formula  symmetry  system  theory  result
LaZnSi  P63/mmc  neutral Si interstitial, 36-atom cell, from the pure elements  DFT-r2SCAN  defect formation energy 1.07 eV
HfTi2N2  Immm  (100) surface, 9.3 Å film  SOGGA  density of states within about 0.2 eV of the Fermi level 0.654 states/eV per atom
Ge1 Se3 Sn1  P2_1/c, no. 14  sheet, 1L nanosheet  r2SCAN+rVV10  mean electron mass 0.76 m_e
Al1 Cu2 Ni3  P-3m1, no. 164  -  r2SCAN+rVV10  density of states within about 0.4 eV of the Fermi level 0.805 states/eV per atom